- SiH3 on Rh(211) with 1.7 hfac nm⁻² preadsorbed, 1.78 nm² cell, hfac: hexafluoroacetylacetonate: RPBE//rev-vdW-DF2 (remark: the same calculation in rev-vdW-DF2 missed its lab check on clean surfaces; an adsorbed state may be short-lived; a bond is so stretched that an adsorbate may be little more than its pieces; the layer has a lower arrangement that the search missed; the search may have missed a lower arrangement of the layer; the clean surface's cell may differ in width) ΔΔE_ads vs. clean surface (positive = weaker binding) 0.15 eV
- bare (110)-oriented Mo, band of the W-F stretch of F bonded to Mo and W (2 modes per cell) at the reacting site before the step WF5* → WF4* + F* (earlier: WF6 dissociates at its bond to F), simulation cell of 1.1 nm²: r²SCAN+rVV10 (remark: such values missed their lab check in r2SCAN+rVV10) intensity-weighted ⟨ν̃_harm⟩ 508 1/cm
- gas-phase proton-transfer reaction SiH3CH3 + H2 → SiH4 + CH4: ωB97X-D3(BJ) r(Si–H) for the bond formed in the first product 1.48 Å, MBO(Si–H) for the new bond in the first product 0.96, Hirshfeld atomic charge of silicon in product 1 0.29 e, d(H–C) of the new bond in the second product 1.10 Å, H–C Mayer bond order in the second product (new bond) 1.00
- monoclinic ordered Ga0.125Al0.875N [Cm], Pd interstitial (Pd_i), alloy with ordered site occupancies: DD-RSH-CAM (remark: a lower state may be missing; not converged with the cell's size; this method missed its lab check on levels) ZPL of the conduction-band-to-defect transition (initial charge state +1) 3.59 eV, Franck–Condon shift for electron capture at charge +1 0.84 eV, peak emission energy Eem for electron capture at charge +1 (if radiative) 2.75 eV, full width at half maximum of the emission band at 300 K for electron capture at charge +1 0.62 eV
- (10-10) facet of β-Si3N4, bare before replacement of 2 N by 3 O at 6.0 nm⁻², recoil ejection of SiO3 from the surface, SiO3 incl. shared ligands, outward surface-normal kick, 1 Si-O, 3 O-Si surface bonds, Si 2.42 Å below the top atom, 1.32 nm² cell, 0 K: r²SCAN mean Bader charge on the bonded Si neighbors before the kick 3.17 e
- amorphous Ga-Zn-O with Ga:Zn = 2:1, O atom (neighbours Ga at 1.87 Å (which has 4 O), Ga at 1.87 Å (4 O), Ga at 2.07 Å (3 O); 3.14 Å from the defect) at an O vacancy (charge 0; the missing O was bonded to 3 Ga; nearest metals Ga at 1.4 Å, Ga at 1.5 Å, Ga at 2.8 Å, Ga at 3.4 Å and Ga at 3.6 Å): LAK on r²SCAN geometries (remark: such values missed their lab check; a learned potential made the glass; includes a lasting rearrangement of the glass) ¹⁷O quadrupole coupling constant (C_Q) 5.58 MHz, EFG asymmetry parameter η 0.42
- amorphous In-Zn oxide (In:Zn = 2:1), O atom (bonded to 2 In and 1 Zn at 2.07 to 2.10 Å), defect-free, quenched sample 4: LAK on r²SCAN geometries (remark: such values missed their lab check; a learned potential made the glass; the sign means little, as η is near 1) ¹⁷O quadrupole coupling constant (C_Q) -1.14 MHz
- interfacial diffusion of C at the Rh(111)/Ti(0001) coincidence interface, near-coincidence match 16:13, rotated through 13.9°, Ti layer strained in plane by 1.6% and 1.6%: RPBE (remark: the same calculation in r2SCAN missed its lab check; an idealized interface; metastable, as the host can rebuild around the defect) energy penalty for substitutional occupancy by C relative to its most stable state there 1.34 eV
- Ir_Si in IrSi(011) (Si termination, depth 1.5 Å), c > a > b cell setting: r²SCAN+rVV10 on rescaled rev-vdW-DF2 geometries (remark: the same calculation in rev-vdW-DF2 missed its lab check on pure metals; a whole plane shifted sideways, so it may depend on the slab's size) substitution energy E_sub (Ir on the Si site, elemental solid reference states) 2.88 eV
- alpha-cristobalite SiO2 (101) surface, single silanol coverage 4.9 /nm², reaction O-Ni(acac)* + H2O → O-Ni(OH)* + Hacac (co-reactant's ligand exchange; following O-H* + Ni(acac)2 → O-Ni(acac)* + Hacac; the grafted Ni is bonded to one O and one OH of the surface), surface supercell of 1.63 nm²: transition-state theory on rev-vdW-DF2//r²SCAN+rVV10 (remark: r2SCAN+rVV10 missed its lab check on barriers; the products lie above the transition state; the saddle may be that of another motion) log₁₀ of the rate of crossing the barrier from the gas, per free site, in s⁻¹, at p = 1 Torr and T = 100 °C -11.4, log₁₀ of the rate of crossing the barrier from the gas, per free site, in s⁻¹, at p = 1 Torr and T = 200 °C -8.5, log₁₀ of the rate of crossing the barrier from the gas, per free site, in s⁻¹, at p = 1 Torr and T = 300 °C -6.7, log₁₀ of the rate of crossing the barrier from the gas, per free site, in s⁻¹, at p = 1 Torr and T = 400 °C -5.3, log k (base 10, s⁻¹) referenced to the adsorbed state, T = 100 °C -8.3, log k (base 10, s⁻¹) referenced to the adsorbed state, T = 200 °C -3.9
- Si0.5Ge0.5(100) with every dimer's Si capped by OH and its Ge by H, the OH groups on alternate sides of the row, band of the bend of GeH bonded to three Si (2 modes per cell) at the reacting site before the step O-H* + MoO2Cl2 → O-MoO2Cl* + HCl, simulation cell of 1.2 nm²: rev-vdW-DF2 (remark: one random arrangement of the alloy) intensity-weighted ⟨ν̃_harm⟩ 534 1/cm
- monoclinic zirconium oxide, La-Ti pair (La_Zr–Ti_Zr), charge -1, atom: O with 3 Zr at 2.04 to 2.13 Å, 2.8 Å from the defect: r²SCAN net Bader charge on O in the ground state -1.31 e, shift in the QTAIM atomic charge of O from its value in the defect-free crystal 0.05 e